{"formula": "Mg3Al2N4", "sg": "C2/c", "xc": "hybrid DFT (HSE06)", "magnetic moment per atom [μB per atom]": 0.00}
{"formula": "Ba3GeO4", "sg": "Pmn21", "xc": "hybrid DFT (HSE06)", "theoretical E_g [eV]": 3.59}
{"formula": "FeAl8Si7O28", "sg": "P1, #1", "xc": "DFT (r2SCAN)", "remark": "the magnetic order is undecided", "magnetic moment per atom [μB per atom]": 0.09}
{"formula": "V3GeC2", "sg": "P63/mmc", "case": "neutral C vacancy, C-rich", "xc": "DFT (r2SCAN)", "formation energy E_f [eV]": 0.85}
{"formula": "BaIrO3", "sg": "Cmcm, #63", "xc": "DFT (r2SCAN)", "E_f [eV/atom]": -1.79}
{"formula": "Ba7CuRu16O48", "sg": "Cm, #8", "xc": "DFT (r2SCAN)", "theoretical E_g [eV]": 0.00}
{"formula": "Sn3Se4", "sg": "R-3m", "xc": "r²SCAN+rVV10", "magnetic moment per atom [μB per atom]": 0.00}
{"formula": "Cr3B4", "sg": "Immm, #71", "case": "(112) surface plane", "xc": "DFT (r2SCAN)", "γ_surf [J m⁻²]": 2.44}
{"formula": "Lu4MnS7", "sg": "C2/m, #12", "xc": "DFT (r2SCAN)", "E_f [eV/atom]": -2.07}
{"formula": "spinel Y2CdS4", "xc": "r²SCAN+rVV10", "magnetic moment per atom [μB per atom]": 0.00}
{"formula": "HfZr2N", "sg": "Cmc21", "case": "(010) surface", "xc": "DFT (r2SCAN)", "adsorption energy E_ads of F at the r2SCAN level [eV]": -2.983}
{"formula": "ScV3O9", "sg": "C2/c, #15", "xc": "r²SCAN+rVV10, for its lowest face", "surface formation energy per unit area [J m⁻²]": 0.79, "ionisation energy (IE) for this crystal face [eV]": 8.24}
{"formula": "Al2Hf5N3", "sg": "R-3m, #166", "case": "neutral Va_Al, Al-rich", "xc": "DFT (r2SCAN)", "formation energy E_f [eV]": 3.59}
{"formula": "ScOsP", "sg": "R3, #146", "case": "elements: metals", "xc": "DFT (r2SCAN)", "E_form of the lowest-energy stoichiometric antisite pair [eV]": 3.32}
{"formula": "Nb2B", "sg": "I4/mcm, #140", "xc": "r²SCAN+rVV10", "modulus of rigidity [GPa]": 159, "elastic modulus (E) [GPa]": 389}
{"formula": "Pd2Au5Zn", "sg": "Pbam, #55", "case": "(201) surface plane", "xc": "DFT (r2SCAN)", "remark": "on (201), S next to Pd and Zn, H to Pd", "activation barrier E_a for H2S(ads) dissociation calculated with the r2SCAN functional [eV]": 0.58, "r²SCAN transition state energy for dissociative chemisorption of H2S [eV]": -0.182}